r²SCAN gives 36H-carborundum ((0001)-plane biaxial strain: -2.25%, cell clamped out of plane) a strain energy per atom of 21.81 meV atom⁻¹ and an average in-plane stress (tensile positive) of -15.80 GPa. PBEsol predicts that gold (Au) (uniaxial [110] strain of -1.2%) (remark: doubtful: the k-mesh, or the interpolation on it, may be too coarse) has a strain energy per atom of -0.116 meV atom⁻¹ and a uniaxial stress (+ tensile, − compressive) of -0.954 GPa. PBEsol predicts that RbSc5Te8 (C2/m) (+1% uniaxial strain along [100]) has a strain energy per atom of 0.371 meV atom⁻¹ and a uniaxial stress (+ tensile, − compressive) of 0.414 GPa. r²SCAN gives B-tantalum(V) oxide (+2.25% strain along the [100] axis, no transverse cell relaxation) a strain energy per atom of 5.581 meV atom⁻¹ and a uniaxial stress (+ tensile, − compressive) of 6.997 GPa. PET-MAD-S 1.6 (machine-learned potential) gives Sr2IrRhZn4 (Amm2) (+1.12% shear strain between [001] and [100]) a strain energy per atom of 0.166 meV atom⁻¹ and a σ_shear of 0.234 GPa. r²SCAN predicts that baddeleyite (zirconium oxide) (uniaxial [001] strain of -4.5%) has a strain energy per atom of 12.54 meV atom⁻¹ and a uniaxial stress (+ tensile, − compressive) of -7.133 GPa. MACE-MPA-0 (machine-learned potential) gives Ba3Au2Zn2P4 (P-3m1) (-3% isotropic strain within the (0001) plane) a strain energy per atom of 17.43 meV atom⁻¹ and an average in-plane stress (tensile positive) of -4.035 GPa. r²SCAN gives alpha-lead(IV) oxide (Pbcn) (+1.6% strain along the [001] axis, no transverse cell relaxation) a strain energy per atom of 1.821 meV atom⁻¹ and a uniaxial stress (+ tensile, − compressive) of 3.090 GPa. MACE-MPA-0 (machine-learned potential) predicts that BaCaTi2O6 (Amm2) (-3% isotropic strain within the (010) plane) has a strain energy per atom of 22.23 meV atom⁻¹ and an average in-plane stress (tensile positive) of -10.09 GPa. SevenNet-l3i5 (machine-learned potential) gives AgCuSnTe3 (P21/m) (uniaxial [100] strain of +0.8%) a strain energy per atom of 0.208 meV atom⁻¹ and a uniaxial stress (+ tensile, − compressive) of 0.309 GPa. PBEsol+SOC gives Na2UF8 (I4/mmm) (+3.6% isotropic strain within the (001) plane) a strain energy per atom of 3.646 meV atom⁻¹ and an average in-plane stress (tensile positive) of 1.024 GPa. rev-vdW-DF2 predicts that zirconium pentatelluride (ZrTe5) (Cmcm) (uniaxial [001] strain of +0.75%) has a strain energy per atom of 0.381 meV atom⁻¹ and a uniaxial stress (+ tensile, − compressive) of 0.465 GPa.